First-principles data

Q: What does GGA-PBEsol give for Ti3Pt2PdGa2Al in Amm2?
A: The formation energy is -0.82 eV per atom.

Q: What does vdW-DF3-opt1 give for rhombohedral WTiC₂ in R3̄m, No. 166?
A: The volume is 10.1 Å³ per atom.

Q: What does M06-SX give for monoclinic ordered In₀.₅Al₀.₅Cl₃ in C2, No. 5 (+1% (001) biaxial strain, out-of-plane dimension fixed)?
A: The calculated band gap is 5.63 eV.

Task: estimate the GGA-PBEsol result for monoclinic ordered Mg₀.₅Hg₀.₅S in C2/m, No. 12 (keeping the MgHgSe₂ lattice).
Answer: mean distance to the nearest neighbour 2.432 Å and mean distance from the S site to its 4 nearest neighbours 2.647 Å

Q: What does rVV10 give for monoclinic ordered CuGaS₁.₅Se₀.₅ in Cm, No. 8?
A: The volume is 19.7 Å³ per atom.

Task: estimate the HSE result for tetragonal CaPt₃Ga₄ in P4/mmm, No. 123 (keeping the SrPt₃Ga₄ lattice).
Answer: calculated band gap 0.00 eV

Q: What does GGA-PBEsol give for tetragonal PdPt₅Cu₂ in I4/mmm, No. 139 (remark: doubtful)?
A: The density of states within about 0.4 eV of the Fermi level is 0.876 states/eV per atom.

Q: What does GGA-PBEsol give for hexagonal HfNi₆Sn in P6̄m2, No. 187?
A: The density of states within about 0.2 eV of the Fermi level is 0.457 states/eV per atom, the shear modulus (Hill average) is 71.47 GPa, the Young's modulus (Hill average) is 191.2 GPa, the elastic constant C11 is 297.0 GPa, the elastic constant C12 is 154.3 GPa and the elastic constant C13 is 130.1 GPa.